Simulation summary

amorphous In-Zn oxide (In:Zn = 1:3), O atom (neighbours Zn at 1.87 Å (which has 3 O), Zn at 1.94 Å (4 O), Zn at 2.03 Å (4 O), Zn at 2.04 Å (4 O); 2.04 Å from the defect) at an O vacancy holding one H (charge 0; as H on metal; the missing O was bonded to 4 Zn; nearest metals Zn at 1.9 Å, Zn at 2.1 Å, Zn at 2.1 Å, Zn at 2.7 Å and Zn at 3.3 Å)
functional: HSE06 on r²SCAN geometries
remark: a learned potential made the glass; the structure isn't a minimum in HSE06; it may ionize in a larger cell; this form is never the stable one in HSE06
net s spin on the atom (in its PAW sphere): 0.004 electrons
net p spin on the atom (in its PAW sphere): 0.035 electrons

a-InGaZnO₄ cooled at a rate of 3 × 10¹² K/s, O atom (neighbours Zn at 1.92 Å (which has 4 O), In at 2.05 Å (5 O), In at 2.13 Å (6 O); 3.24 Å from the defect) at an O vacancy holding one H (charge 0; as H on metal; the missing O was bonded to 1 In, 1 Ga and 2 Zn; nearest metals Ga at 2.0 Å, In at 2.1 Å, Zn at 2.1 Å, Ga at 2.9 Å and Zn at 3.3 Å)
functional: r2SCAN
remark: a learned potential made the glass; this form is never the stable one in HSE06
net s spin on the atom (in its PAW sphere): 0.004 electrons
net p spin on the atom (in its PAW sphere): 0.082 electrons